{"compound": "Au7AgGa2Sb2", "space_group": "I4/mmm", "system": "neutral Sb vacancy, 24-atom cell", "method": "HISS", "mean density of states in a window of roughly ±0.4 eV centred on EF [states/eV per atom]": 0.300}
{"compound": "Mg2GaSbN4", "space_group": "Pmc21", "method": "PET-OMAD-S+D3(BJ) (machine-learned potential)", "incompressibility [GPa]": 136}
{"compound": "TiMoC", "space_group": "R3m", "system": "(11-20) surface, 6.0 Å film", "method": "DFT (PBEsol)", "calculated bandgap [eV]": 0.00}
{"compound": "ZrNbCN", "space_group": "P3m1", "system": "Zr-site Ta (Ta(Zr)) (site 3 of 3), 1 in 12", "method": "r2SCAN meta-GGA", "lattice parameter a [angstrom]": 3.127, "c [angstrom]": 16.58, "average distance from the dopant site to its 6 nearest neighbors [angstrom]": 2.246, "ΔV/V (per-atom volumes) [%]": -0.608}